Calculated properties

CdGeSi2O7 (C2)
functional: RPBE
remark: doubtful: it includes the strain energy of another functional's geometry
formation energy: -2.0 eV/atom

MgZn$_5$O$_6$ (Cm, no. 8)
functional: HSE06@PBE
computed min. direct gap: 2.805 eV

ordered AlSe$_{0.625}$S$_{0.375}$ (P3m1, no. 156)
functional: r2SCAN+D3(BJ)
formation energy: -0.9 eV/atom

Mn$_2$Sb$_2$Ga$_2$O$_9$ (Pbam, no. 55)
functional: r2SCAN
magnetization M: 0.0 μ_B/atom

AgCuPdSn (F-43m), on the lattice of AgCuNiSn
functional: PBE
DOS near E$_F$ (about ±0.2 eV): 0.311 states/eV per atom
avg. Fermi velocity v$_F$: 10.67 10⁵ m/s

matlockite (PbFCl)
functional: CHGNet 0.3.0 (machine-learned potential)
remark: without LO-TO splitting
maximum zone-center phonon frequency (no LO-TO splitting): 217 cm⁻¹

Pt3Cd3Sn2 (Pm), -1% biaxial strain in the (001) plane
functional: MACE-MPA-0 (machine-learned potential)
remark: doubtful: it relaxed to a cell whose proportions differ from the given one's by over 8%
V/N: 20 Å³ per atom

BaIn$_2$Al$_2$ (Imm2, no. 44)
functional: PBE+SOC
DOS near E$_F$ (about ±0.2 eV): 0.266 states/eV per atom

ZnTe, isolated sheet
functional: PBEsol
mean nearest-neighbour (NN) spacing: 2.680 Å
vertical distance between the top and bottom atoms: 3.349 Å
lattice parameter a: 4.185 Å
average of the 8 shortest interatomic distances from the Zn site: 2.820 Å

ordered Cd$_{0.2}$Mg$_{0.8}$S$_{0.6}$Se$_{0.4}$ (R3m, no. 160)
functional: PBEsol
frequency of the lowest Γ-point optical mode (negative values denote imaginary frequencies): 34.25 cm⁻¹
average high-frequency dielectric constant: 4.786
long-wavelength refractive index n$_∞$ averaged over polarisation directions: 2.188
signed birefringence (n$_ε$ − n$_ω$): -0.007

HfC (P63/mmc)
functional: rev-vdW-DF2
remark: doubtful
avg. Fermi velocity v$_F$: 4.600 10⁵ m/s

Pb2AlTaO6 (P4/mmm), +3% shear strain between [001] and [110]
functional: PBEsol
remark: doubtful: the differences between the cells may be largely numerical noise or rounding
hole effective mass (harmonic mean over directions): 0.454 mₑ

CdSe, isolated sheet
functional: PBE
electron affinity: 4.6 eV

ordered In$_{0.5}$Sc$_{0.5}$N (I$\bar{4}$2d, no. 122)
functional: r2SCAN
electron effective mass: 0.46 mₑ

layered perovskite Sr2MoO4 (I4/mmm), -1.5% biaxial strain in the (001) plane
functional: PBEsol
perpendicular strain ε$_⊥$ along the (001) normal: 0.991 %

SnSiO4 (Cmmm)
functional: r2SCAN+D3(BJ)
formation energy: -2.3 eV/atom